Calculated properties

| crystal | symmetry | case | functional | remark | result |
|---|---|---|---|---|---|
| Y2NiAl4Si2 | I4/mmm | neutral Ni-on-Si antisite, 36-atom cell, from the pure elements | vdW-DF-C09 | doubtful: it includes the strain energy of another functional's geometry | formation energy 0.34 eV |
| Rb2LiRhH6 | P-3m1, no. 164 | (11-20) slab, d_slab = 5.9 Å | r²SCAN+D3(BJ) | - | conduction band minimum below the vacuum level 0.98 eV |
| IrCo | P-6m2, no. 187 | (11-20) slab, d_slab = 4.0 Å | DFT (LDA) | - | magnetic moment per atom 0.95 Bohr magnetons per atom |
| Na2AcSbTe4 | P2/m, no. 10 | - | DFT-r2SCAN | - | unit-cell parameter a 7.978 angstrom; cell length b 4.605 angstrom; c-axis lattice parameter 7.995 angstrom |